Simulation summary

r2SCAN+U predicts that perovskite YTiO$_{3}$ (space group Pnma) has a vibrational free energy at 50 K of 63 meV atom⁻¹, a vibrational free energy at 100 K of 62 meV atom⁻¹, a vibrational free energy at 200 K of 54 meV atom⁻¹, a vibrational free energy at 298 K of 38 meV atom⁻¹, a vibrational free energy at 600 K of -47 meV atom⁻¹ and a vibrational free energy at 1000 K of -216 meV atom⁻¹. r²SCAN predicts that Ba2Zn2As2O (space group C2/m) has a vibrational free energy at 50 K of 26 meV atom⁻¹, a vibrational free energy at 100 K of 21 meV atom⁻¹, a vibrational free energy at 200 K of -2 meV atom⁻¹, a vibrational free energy at 298 K of -36 meV atom⁻¹, a vibrational free energy at 600 K of -183 meV atom⁻¹ and a vibrational free energy at 1000 K of -439 meV atom⁻¹. r²SCAN predicts that TmBi2O4Br (space group P4/mmm) has a vibrational free energy at 50 K of 47 meV atom⁻¹, a vibrational free energy at 100 K of 43 meV atom⁻¹, a vibrational free energy at 200 K of 27 meV atom⁻¹, a vibrational free energy at 298 K of 2 meV atom⁻¹, a vibrational free energy at 600 K of -115 meV atom⁻¹ and a vibrational free energy at 1000 K of -327 meV atom⁻¹. r²SCAN predicts that MoNi4 (space group I4/m) has a vibrational free energy at 50 K of 37 meV atom⁻¹, a vibrational free energy at 100 K of 35 meV atom⁻¹, a vibrational free energy at 200 K of 22 meV atom⁻¹, a vibrational free energy at 298 K of -2 meV atom⁻¹, a vibrational free energy at 600 K of -117 meV atom⁻¹ and a vibrational free energy at 1000 K of -329 meV atom⁻¹. r2SCAN+rVV10 gives triclinic H$_{9}$Si$_{3}$N (space group P-1) a vibrational free energy at 50 K of 176 meV atom⁻¹, a vibrational free energy at 100 K of 175 meV atom⁻¹, a vibrational free energy at 200 K of 168 meV atom⁻¹, a vibrational free energy at 298 K of 157 meV atom⁻¹, a vibrational free energy at 600 K of 102 meV atom⁻¹ and a vibrational free energy at 1000 K of -10 meV atom⁻¹. r²SCAN gives trigonal LaNiIO$_{6}$ (space group P312) a vibrational free energy at 50 K of 67 meV atom⁻¹, a vibrational free energy at 100 K of 66 meV atom⁻¹, a vibrational free energy at 200 K of 56 meV atom⁻¹, a vibrational free energy at 298 K of 39 meV atom⁻¹, a vibrational free energy at 600 K of -47 meV atom⁻¹ and a vibrational free energy at 1000 K of -218 meV atom⁻¹. r²SCAN predicts that monoclinic OsSbTe (space group P2$_{1}$/c) has a vibrational free energy at 50 K of 29 meV atom⁻¹, a vibrational free energy at 100 K of 26 meV atom⁻¹, a vibrational free energy at 200 K of 7 meV atom⁻¹, a vibrational free energy at 298 K of -23 meV atom⁻¹, a vibrational free energy at 600 K of -158 meV atom⁻¹ and a vibrational free energy at 1000 K of -397 meV atom⁻¹. r2SCAN+rVV10 gives orthorhombic OsCl$_{4}$ (space group Cmmm) a vibrational free energy at 50 K of 37 meV atom⁻¹, a vibrational free energy at 100 K of 33 meV atom⁻¹, a vibrational free energy at 200 K of 15 meV atom⁻¹, a vibrational free energy at 298 K of -14 meV atom⁻¹, a vibrational free energy at 600 K of -142 meV atom⁻¹ and a vibrational free energy at 1000 K of -370 meV atom⁻¹. r²SCAN predicts that tetragonal YIr$_{2}$Si$_{2}$ (space group I4/mmm) has a vibrational free energy at 50 K of 42 meV atom⁻¹, a vibrational free energy at 100 K of 39 meV atom⁻¹, a vibrational free energy at 200 K of 25 meV atom⁻¹, a vibrational free energy at 298 K of 0.0 meV atom⁻¹, a vibrational free energy at 600 K of -115 meV atom⁻¹ and a vibrational free energy at 1000 K of -327 meV atom⁻¹. r2SCAN+U predicts that tetragonal BiNiIrO$_{6}$ (space group P4$_{2}$nm) has a vibrational free energy at 50 K of 67 meV atom⁻¹, a vibrational free energy at 100 K of 65 meV atom⁻¹, a vibrational free energy at 200 K of 57 meV atom⁻¹, a vibrational free energy at 298 K of 40 meV atom⁻¹, a vibrational free energy at 600 K of -45 meV atom⁻¹ and a vibrational free energy at 1000 K of -214 meV atom⁻¹. r²SCAN predicts that HfCuSi2 (space group P4/nmm) has a vibrational free energy at 50 K of 41 meV atom⁻¹, a vibrational free energy at 100 K of 39 meV atom⁻¹, a vibrational free energy at 200 K of 25 meV atom⁻¹, a vibrational free energy at 298 K of 2 meV atom⁻¹, a vibrational free energy at 600 K of -111 meV atom⁻¹ and a vibrational free energy at 1000 K of -320 meV atom⁻¹. r²SCAN gives hexagonal SrSO$_{4}$ (space group P6$_{4}$22) a vibrational free energy at 50 K of 87 meV atom⁻¹, a vibrational free energy at 100 K of 85 meV atom⁻¹, a vibrational free energy at 200 K of 74 meV atom⁻¹, a vibrational free energy at 298 K of 57 meV atom⁻¹, a vibrational free energy at 600 K of -29 meV atom⁻¹ and a vibrational free energy at 1000 K of -195 meV atom⁻¹. r²SCAN gives monoclinic Li$_{3}$Gd(BO$_{3}$)$_{2}$ (space group P2$_{1}$/c) a vibrational free energy at 50 K of 95 meV atom⁻¹, a vibrational free energy at 100 K of 94 meV atom⁻¹, a vibrational free energy at 200 K of 88 meV atom⁻¹, a vibrational free energy at 298 K of 75 meV atom⁻¹, a vibrational free energy at 600 K of 7 meV atom⁻¹ and a vibrational free energy at 1000 K of -134 meV atom⁻¹. r²SCAN predicts that β-brass (CuZn) (space group Pm-3m) has a vibrational free energy at 50 K of 27 meV atom⁻¹, a vibrational free energy at 100 K of 22 meV atom⁻¹, a vibrational free energy at 200 K of 1 meV atom⁻¹, a vibrational free energy at 298 K of -31 meV atom⁻¹, a vibrational free energy at 600 K of -174 meV atom⁻¹ and a vibrational free energy at 1000 K of -423 meV atom⁻¹. r2SCAN+U predicts that rhombohedral MnHf$_{4}$(PO$_{4}$)$_{6}$ (space group R-3) has a vibrational free energy at 50 K of 90 meV atom⁻¹, a vibrational free energy at 100 K of 89 meV atom⁻¹, a vibrational free energy at 200 K of 80 meV atom⁻¹, a vibrational free energy at 298 K of 65 meV atom⁻¹, a vibrational free energy at 600 K of -13 meV atom⁻¹ and a vibrational free energy at 1000 K of -168 meV atom⁻¹. r²SCAN gives rhombohedral Sr$_{2}$LaIrO$_{6}$ (space group R-3) a vibrational free energy at 50 K of 51 meV atom⁻¹, a vibrational free energy at 100 K of 48 meV atom⁻¹, a vibrational free energy at 200 K of 34 meV atom⁻¹, a vibrational free energy at 298 K of 12 meV atom⁻¹, a vibrational free energy at 600 K of -96 meV atom⁻¹ and a vibrational free energy at 1000 K of -296 meV atom⁻¹. r²SCAN gives BaLa2ZnS5 (space group I4/mcm) a vibrational free energy at 50 K of 30 meV atom⁻¹, a vibrational free energy at 100 K of 25 meV atom⁻¹, a vibrational free energy at 200 K of 5 meV atom⁻¹, a vibrational free energy at 298 K of -27 meV atom⁻¹, a vibrational free energy at 600 K of -167 meV atom⁻¹ and a vibrational free energy at 1000 K of -411 meV atom⁻¹. r²SCAN predicts that Sr5O(PO4)3 (space group P63/m) has a vibrational free energy at 50 K of 76 meV atom⁻¹, a vibrational free energy at 100 K of 74 meV atom⁻¹, a vibrational free energy at 200 K of 63 meV atom⁻¹, a vibrational free energy at 298 K of 44 meV atom⁻¹, a vibrational free energy at 600 K of -47 meV atom⁻¹ and a vibrational free energy at 1000 K of -221 meV atom⁻¹. r²SCAN gives rhombohedral Zn$_{2}$SiO$_{4}$ (space group R-3) a vibrational free energy at 50 K of 79 meV atom⁻¹, a vibrational free energy at 100 K of 77 meV atom⁻¹, a vibrational free energy at 200 K of 68 meV atom⁻¹, a vibrational free energy at 298 K of 52 meV atom⁻¹, a vibrational free energy at 600 K of -29 meV atom⁻¹ and a vibrational free energy at 1000 K of -191 meV atom⁻¹. r²SCAN predicts that L12 LaSn$_{3}$ has a vibrational free energy at 50 K of 13 meV atom⁻¹, a vibrational free energy at 100 K of 4 meV atom⁻¹, a vibrational free energy at 200 K of -31 meV atom⁻¹, a vibrational free energy at 298 K of -77 meV atom⁻¹, a vibrational free energy at 600 K of -265 meV atom⁻¹ and a vibrational free energy at 1000 K of -573 meV atom⁻¹. r2SCAN+U gives orthorhombic YCrTiO$_{5}$ (space group Pbam) a vibrational free energy at 50 K of 72 meV atom⁻¹, a vibrational free energy at 100 K of 71 meV atom⁻¹, a vibrational free energy at 200 K of 64 meV atom⁻¹, a vibrational free energy at 298 K of 51 meV atom⁻¹, a vibrational free energy at 600 K of -27 meV atom⁻¹ and a vibrational free energy at 1000 K of -184 meV atom⁻¹. r²SCAN predicts that hexagonal Nd$_{3}$WO$_{6}$(BO$_{3}$) (space group P6$_{3}$) has a vibrational free energy at 50 K of 74 meV atom⁻¹, a vibrational free energy at 100 K of 73 meV atom⁻¹, a vibrational free energy at 200 K of 63 meV atom⁻¹, a vibrational free energy at 298 K of 46 meV atom⁻¹, a vibrational free energy at 600 K of -40 meV atom⁻¹ and a vibrational free energy at 1000 K of -208 meV atom⁻¹. r²SCAN predicts that hexagonal Mg$_{2}$PtSi (space group P6$_{3}$/mmc) has a vibrational free energy at 50 K of 40 meV atom⁻¹, a vibrational free energy at 100 K of 37 meV atom⁻¹, a vibrational free energy at 200 K of 22 meV atom⁻¹, a vibrational free energy at 298 K of -3 meV atom⁻¹, a vibrational free energy at 600 K of -121 meV atom⁻¹ and a vibrational free energy at 1000 K of -335 meV atom⁻¹. r²SCAN gives langasite-type Ba$_{3}$Ga$_{2}$Ge$_{4}$O$_{14}$ a vibrational free energy at 50 K of 67 meV atom⁻¹, a vibrational free energy at 100 K of 65 meV atom⁻¹, a vibrational free energy at 200 K of 55 meV atom⁻¹, a vibrational free energy at 298 K of 37 meV atom⁻¹, a vibrational free energy at 600 K of -54 meV atom⁻¹ and a vibrational free energy at 1000 K of -229 meV atom⁻¹. r2SCAN+rVV10 predicts that RbGeBr3 (space group Pna21) has a vibrational free energy at 50 K of 14 meV atom⁻¹, a vibrational free energy at 100 K of 4 meV atom⁻¹, a vibrational free energy at 200 K of -32 meV atom⁻¹, a vibrational free energy at 298 K of -79 meV atom⁻¹, a vibrational free energy at 600 K of -270 meV atom⁻¹ and a vibrational free energy at 1000 K of -582 meV atom⁻¹. r2SCAN+U gives Ba3NiIr2O9 (space group P63/mmc) a vibrational free energy at 50 K of 52 meV atom⁻¹, a vibrational free energy at 100 K of 50 meV atom⁻¹, a vibrational free energy at 200 K of 36 meV atom⁻¹, a vibrational free energy at 298 K of 14 meV atom⁻¹, a vibrational free energy at 600 K of -93 meV atom⁻¹ and a vibrational free energy at 1000 K of -291 meV atom⁻¹. r²SCAN predicts that cubic Hf$_{6}$Co$_{23}$ (space group Fm-3m) has a vibrational free energy at 50 K of 36 meV atom⁻¹, a vibrational free energy at 100 K of 33 meV atom⁻¹, a vibrational free energy at 200 K of 17 meV atom⁻¹, a vibrational free energy at 298 K of -9 meV atom⁻¹, a vibrational free energy at 600 K of -131 meV atom⁻¹ and a vibrational free energy at 1000 K of -351 meV atom⁻¹. r2SCAN+rVV10 gives triclinic C$_{18}$H$_{14}$MnN$_{8}$O$_{4}$ (space group P-1) a vibrational free energy at 50 K of 184 meV atom⁻¹, a vibrational free energy at 100 K of 182 meV atom⁻¹, a vibrational free energy at 200 K of 175 meV atom⁻¹, a vibrational free energy at 298 K of 162 meV atom⁻¹, a vibrational free energy at 600 K of 102 meV atom⁻¹ and a vibrational free energy at 1000 K of -19 meV atom⁻¹. r²SCAN gives orthorhombic BaGe$_{2}$O$_{5}$ (space group Cmce) a vibrational free energy at 50 K of 70 meV atom⁻¹, a vibrational free energy at 100 K of 68 meV atom⁻¹, a vibrational free energy at 200 K of 60 meV atom⁻¹, a vibrational free energy at 298 K of 44 meV atom⁻¹, a vibrational free energy at 600 K of -40 meV atom⁻¹ and a vibrational free energy at 1000 K of -207 meV atom⁻¹. r²SCAN predicts that monoclinic Ba$_{3}$CuPtO$_{6}$ (space group C2/c) has a vibrational free energy at 50 K of 51 meV atom⁻¹, a vibrational free energy at 100 K of 48 meV atom⁻¹, a vibrational free energy at 200 K of 35 meV atom⁻¹, a vibrational free energy at 298 K of 13 meV atom⁻¹, a vibrational free energy at 600 K of -94 meV atom⁻¹ and a vibrational free energy at 1000 K of -294 meV atom⁻¹. r²SCAN gives orthorhombic La$_{3}$Pd$_{4}$Ge$_{4}$ (space group Immm) a vibrational free energy at 50 K of 21 meV atom⁻¹, a vibrational free energy at 100 K of 15 meV atom⁻¹, a vibrational free energy at 200 K of -11 meV atom⁻¹, a vibrational free energy at 298 K of -49 meV atom⁻¹, a vibrational free energy at 600 K of -209 meV atom⁻¹ and a vibrational free energy at 1000 K of -481 meV atom⁻¹. r2SCAN+rVV10 predicts that PbCl2-type BaBrCl (space group Pnma) has a vibrational free energy at 50 K of 18 meV atom⁻¹, a vibrational free energy at 100 K of 10 meV atom⁻¹, a vibrational free energy at 200 K of -20 meV atom⁻¹, a vibrational free energy at 298 K of -62 meV atom⁻¹, a vibrational free energy at 600 K of -234 meV atom⁻¹ and a vibrational free energy at 1000 K of -523 meV atom⁻¹.